According to DFT-PBEsol, monoclinic Sc4N3F3 [C2] has an electron effective mass m* of 1.83 m₀.